{"compound": "Lu–Hg pair (neutral atoms, isolated)", "system": "state: lowest found, energy reference: free atoms", "method": "scalar-relativistic ωB97M-V", "remark": "not checked against measurements", "interaction energy (1.6 Å apart) [eV]": 25.31, "interaction energy (1.8 Å apart) [eV]": 11.81, "interaction energy (2 Å apart) [eV]": 5.430, "interaction energy (2.2 Å apart) [eV]": 2.313, "interaction energy (2.4 Å apart) [eV]": 0.799, "interaction energy (2.6 Å apart) [eV]": 0.105}
{"compound": "Hf–Hg pair (neutral atoms, isolated)", "system": "state: lowest found, energy reference: free atoms", "method": "scalar-relativistic r2SCAN", "remark": "not checked against measurements; lacks spin-orbit coupling, which matters here", "interaction energy (1.1 Å apart) [eV]": 197.6, "interaction energy (1.2 Å apart) [eV]": 126.9, "interaction energy (1.3 Å apart) [eV]": 82.80, "interaction energy (1.4 Å apart) [eV]": 54.68, "interaction energy (1.5 Å apart) [eV]": 36.47, "interaction energy (1.6 Å apart) [eV]": 24.47}
{"compound": "an isolated pair of neutral Lu and Re atoms", "system": "lowest electronic state found, relative to the separate atoms", "method": "scalar-relativistic PBE0", "remark": "not checked against measurements; lacks spin-orbit coupling, which matters here", "interaction energy (1.8 Å apart) [eV]": 2.777, "interaction energy (2 Å apart) [eV]": -0.392, "interaction energy (2.2 Å apart) [eV]": -1.573}
{"compound": "Ta–Hg pair (neutral atoms, isolated)", "system": "state: lowest found, energy reference: free atoms", "method": "scalar-relativistic r2SCAN", "remark": "not checked against measurements; lacks spin-orbit coupling, which matters here", "interaction energy (2 Å apart) [eV]": 4.296, "interaction energy (2.2 Å apart) [eV]": 1.457, "interaction energy (2.4 Å apart) [eV]": 0.245, "interaction energy (2.6 Å apart) [eV]": -0.197, "interaction energy (2.8 Å apart) [eV]": -0.358}